Simulation summary

We ran PBE0-D3(BJ) on gaseous Zr(MeCp)I3 and found that its shortest Zr-C distance (centre to ligand) is 2.468 Å, its longest Zr-C distance (centre to ligand) is 2.492 Å, its Zr-I distance (centre to ligand) is 2.724 Å, its intrinsic atomic orbital charge on the central Zr is 0.97 e and its Bader charge on the central Zr is 2.01 e.
When the reaction SiH3CH3(g) → SiH2CH3* + H* (dissociative adsorption; SiH2CH3 goes to the Ge atom and H to the Si atom) at two bonded surface atoms (bare Si and bare Ge) on Si(110) with H termination away from the reaction site (1.25 nm² cell) is calculated with transition-state theory on r²SCAN+rVV10 (remark: this method missed its lab check on barriers), the log10 of the rate of crossing the barrier in s⁻¹ (from the gas at 1 Torr, per free site, 400 °C) is 1.4, the log10 of the rate of crossing the barrier in s⁻¹ (from the gas at 1 Torr, per free site, 600 °C) is 1.5, the log10 of the rate of crossing the barrier in s⁻¹ (from the gas at 1 Torr, per free site, 800 °C) is 1.6, the log10 of the rate of crossing the barrier in s⁻¹ (from the gas at 1 Torr, per free site, 1000 °C) is 1.7, the log10 of the rate constant of crossing the barrier in s⁻¹ (from the adsorbed state, 400 °C) is 9.0 and the log10 of the rate constant of crossing the barrier in s⁻¹ (from the adsorbed state, 600 °C) is 9.8.
When N on O's site in a stack of orthorhombic Hf0.5Zr0.5O2 between W(001) electrodes with 6.0 more O per nm² (1.3 Å from the electrode's outer plane at interface 2, at a site bonded to 1 Hf + 2 W, 7.5×10¹³ per cm²) is calculated with r²SCAN (remark: one site in one model; not checked against measurements), the formation energy at the electrode's Fermi level (against N2 molecules and O2 molecules) is 2.85 eV.
We ran ωB97X-D3(BJ) on the transition state of the gas-phase reaction Al(CH3)3 + Si(NH2)(OSiH3)3 → Al(NHSi(OSiH3)3)(CH3)2 + CH4 (singlet path; second reactant: a molecular model of an amino group on oxide; surface modeled: silicon oxynitride) and found that its Al-C distance (breaking bond) is 2.14 Å, its Al-C Mayer bond order (breaking bond) is 0.67, its H-N distance (breaking bond) is 1.29 Å, its H-N Mayer bond order (breaking bond) is 0.38, its Al-N distance (forming bond) is 1.96 Å and its Al-N Mayer bond order (forming bond) is 0.59.
When a neutral Sr atom interacting with a second neutral Sr atom in vacuum (lowest electronic state found) is calculated with scalar-relativistic r²SCAN, the energy of the next electron configuration found above the lowest (1.1 Å apart) is 0.08 eV, the energy of the next electron configuration found above the lowest (1.2 Å apart) is 0.57 eV, the energy of the next electron configuration found above the lowest (1.3 Å apart) is 0.59 eV, the energy of the next electron configuration found above the lowest (1.4 Å apart) is 0.27 eV, the energy of the next electron configuration found above the lowest (1.5 Å apart) is 0.03 eV and the energy of the next electron configuration found above the lowest (1.6 Å apart) is 0.01 eV.
We ran optB88-vdW//rev-vdW-DF2 on adsorbed ZnCl₂ on Co(0001) (remark: the same calculation in rev-vdW-DF2 missed its lab check; some starts fell apart, so it may be short-lived) and found that its adsorption energy (negative if bound) is -1.60 eV and its formation energy (against Zn(s), HCl(g) and H2(g)) is -2.47 eV.
When the reaction Si-O + H2O → Si-OH + H-O of one molecule with one Si-O bond in CH₂-bridged OSG (SiCOH) with CH₂ at 25% of the bridging sites (modeled as Si₃₂C₁₆O₄₈H₃₂) (at one 1.63 Å bond picked for a low transition state, with the attacked Si bonded to 3 O and 1 C, and the leaving O to 2 Si at an angle of 138° to the bond) is calculated with r²SCAN on r²SCAN+rVV10 geometries (remark: the same calculation in r2SCAN+rVV10 missed its lab check on reaction energies; the glass is a bond-switching model), the reaction energy (from the free gas and the empty glass, negative if favourable) is -0.09 eV.
We ran PBEsol on r²SCAN geometries on a struck O lattice atom in alumina (Al₂O₃) (corundum structure, bonded to 4 Al, 190-atom cell at 0 K, kicked about 3° off [10-10], 39° from pointing at a bonded neighbour, on a line that passes 0.2 Å from the O atom 2.9 Å ahead, one trajectory after a recoil of 56.3 eV) (remark: not checked against measurements) and found that its potential energy over the perfect crystal's (at the trajectory's highest frame) is 38.06 eV.
When an O atom (bonded to 2 In and 1 Ga; 2.97 Å from the defect) at interstitial H (charge -1; as H on metal; nearest metals Ga at 1.6 Å, Zn at 2.0 Å, Ga at 2.8 Å, In at 3.0 Å and Ga at 3.3 Å) in glassy InGaZnO₄ is calculated with HSE06 on r²SCAN geometries (remark: such values missed their lab check; a learned potential made the glass; usually not the lowest form at this charge; includes a lasting rearrangement of the glass), the quadrupole coupling C_Q of ¹⁷O is 6.07 MHz.
We ran r²SCAN+rVV10 on an inhibitor layer of butanal (bound by butanal → C4H7O* + ½ H2) on bare Mo(110) surface (1.54 nm² cell, 0.7 molecules per nm²) and found that its mean length of the C-Mo bonds to the surface is 2.44 Å, its mean length of the O-Mo bonds to the surface is 2.16 Å, its mean Bader charge of a molecule's largest adsorbed fragment is -1.06 e and its change in the cell's dipole moment from the uninhibited surface (positive if its positive end points outward) is 0.37 e Å.
When interstitial B at the Σ5 (310)[001] symmetric tilt grain boundary in fluorite CoSi2 (1.12 solute atoms per nm²) is calculated with PBEsol + Landauer transport (remark: the same calculation in r2SCAN missed its lab check on pure metals' clean boundaries; a lower structure may exist; may not be converged), the specific resistance added to the clean boundary's is 0.38 fΩ m², the specific resistance is 2.61 fΩ m², the mean electron reflection probability is 67.8 % and the Landauer conductance per area is 0.2602 ×10¹⁵ S/m².
When Sr₄Bi₃ in I-43d (r2SCAN structure) is calculated with r²SCAN (remark: without dispersion, so weakly bound layers or chains may lie too far apart), the ballistic conductance per area (across the (001) plane) is 0.185 ×10¹⁵ S/m², the ballistic conductance per area (across the (110) plane) is 0.179 ×10¹⁵ S/m² and the ballistic conductance per area (across the (111) plane) is 0.179 ×10¹⁵ S/m².
When P incorporated on the Hf sublattice in monoclinic hafnium oxide in P2₁/c (net spin 1 μB at charge 0 and 0 μB at charge -1) is calculated with r²SCAN (remark: one charge is never the lowest (negative U); such energies were too low in their lab check), the vertical emission energy if radiative (electron capture at charge 0) is 1.30 eV and the vertical photoionization energy (electron release from charge -1) is 3.71 eV.
We ran r²SCAN+rVV10 on an unsupported w-AlN(11-20) film (P6_3mc, 10 cation layers) (with 3 H2O taken up on each face per 27 Å² cell) (remark: not checked against measurements) and found that its mean bond length of NH bound to 3 cations (inside the film) is 1.88 Å and its mean Bader charge of NH bound to 3 cations (inside the film) is -1.63 e.
When WOCl* → WCl* + O* on W(110) is calculated with optB88-vdW//rev-vdW-DF2 (remark: the same calculation in rev-vdW-DF2 missed its lab check), the activation barrier from the adsorbed reactant is 1.01 eV.
When interstitial B in amorphous Ta₃₆Si₁₄N₅₀ (relaxed from the largest voids, mean over sites) is calculated with PBEsol on r²SCAN geometries (remark: the same calculation in r2SCAN missed its lab check; a learned potential made the glass; the glass settled further at some sites; single hops understate the barrier to diffusion), the barrier of the easiest single hop is 1.36 eV and the solution energy at the easiest hop's saddle (against bulk B) is 1.13 eV.
We ran transition-state theory on rev-vdW-DF2//r²SCAN+rVV10 on the reaction SiH4(g) + H* → SiH3* + H2(g) (exchange with a surface group; the molecule's Si atom gives one of its own H atoms to the leaving group, and takes the surface's) at a surface Si atom on H-terminated Si(110) (1.25 nm² cell) (remark: not checked against measurements) and found that its log10 of the rate of crossing the barrier in s⁻¹ (from the gas at 1 Torr, per free site, 400 °C) is -10.0, its log10 of the rate of crossing the barrier in s⁻¹ (from the gas at 1 Torr, per free site, 600 °C) is -6.3, its log10 of the rate of crossing the barrier in s⁻¹ (from the gas at 1 Torr, per free site, 800 °C) is -3.9 and its log10 of the rate of crossing the barrier in s⁻¹ (from the gas at 1 Torr, per free site, 1000 °C) is -2.3.
When the dissociation of adsorbed RuCl₂(CO) into adsorbed RuCl₂ and adsorbed CO on the Ru/Si-terminated (110) surface of CsCl-type RuSi is calculated with optB88-vdW//rev-vdW-DF2 (remark: this method puts whole depositions too far uphill), the reaction energy (each species adsorbed separately) is -0.18 eV.
We ran r²SCAN+rVV10//rev-vdW-DF2 on hydrogen transfer from adsorbed BHN(C(CH₃)(NCH₃))(CH₃) to the Ru(10-15) surface leaving adsorbed BN(C(CH₃)(NCH₃))(CH₃) (remark: not checked against measurements; a bond is so stretched that an adsorbate may be little more than its pieces) and found that its reaction energy (each species adsorbed separately) is -0.51 eV.
We ran r²SCAN+rVV10//rev-vdW-DF2 on scission of TiHF₃* into TiF₃* and H* on γ-TiAl(110) terminated by Al (remark: this method puts whole depositions too far uphill; the energy of spin polarization is rev-vdW-DF2's; the slab's lower magnetic state isn't used) and found that its reaction energy (each species adsorbed separately) is 0.12 eV.
When *C₂H₅ → *C₂H₄ + *H on the Al/Ir-terminated IrAl(110) facet is calculated with RPBE//rev-vdW-DF2, the activation barrier from the adsorbed reactant is 0.70 eV.
We ran r²SCAN+rVV10 on Lu- and Ta-codoped o-ZrO₂ (Pca2₁), Lu at 6.25% and Ta at 6.25% of the cation sublattice (stress-free, one quasi-random Zr28Lu2Ta2O64 cell, uniform polarization reversal with the polar and spacer layers swapping roles) (remark: this method missed its lab check; another path to the same state is lower; real films switch at far lower fields) and found that its intrinsic coercive field from the path's steepest slope (forward) is 14.4 MV/cm and its intrinsic coercive field from the path's steepest slope (backward) is 14.7 MV/cm.
We ran r²SCAN on CuAuSn in I4/mmm (r2SCAN structure) and found that its mean Fermi velocity is 11.9 ×10⁵ m/s.
When S-for-Ni substitution at the coincidence-site-lattice interface of NiAl(110) with O-terminated α-quartz SiO₂(0001) (one solute atom per 1.74 nm², matched at 15:8 surface cells, rotated by 30°, SiO2 strained by 2.9% and 0.8%) is calculated with r²SCAN (remark: not checked against measurements; an idealized interface, with no sites tried inside the SiO2; the partner has distorted; a lower, rearranged form isn't counted; the conductor would break within itself first; the fracture surfaces are metastable; the bare oxygen-rich face may have a lower form), the free-surface segregation energy from a substitutional site in bulk NiAl (negative if bound) (solute on the NiAl fracture surface) is -4.75 eV.